Computed values

Ca3Fe2B4C4P2 [Ccce] by r2SCAN => E_form -0.55 eV per atom
Nb3Mo2C [C2/m] by r2SCAN => E_form -0.31 eV per atom